Computed values

With r²SCAN+rVV10, we obtain for the (0001) surface of NaSnP (R-3m) a surface energy of 0.25 J/m². Calculations on Pr2HoTaN4 (C2/c) with DFT-PBEsol yield a ΔH_f of -1.49 eV atom⁻¹. With r²SCAN+rVV10, we obtain for Mg3Mn(BF4)8 (C2/m) a ΔH_f of -3.25 eV atom⁻¹. With DFT-HSE06, we obtain for Cs2LaTh5O11N (Pm) a ΔH_f of -3.29 eV atom⁻¹.